{"compound": "DyIrSi3", "space_group": "I4mm", "system": "-1% uniaxial strain along [100]", "method": "r²SCAN", "remark": "doubtful: the cells may be in different spin or electronic states, so their differences needn't come from the stated change", "net moment [μB per atom]": 0.93}
{"compound": "AgLi2LaP2", "space_group": "P-3m1, No. 164", "method": "LDA", "lowest optical phonon at the zone centre (negative if imaginary) [cm⁻¹]": 68.12}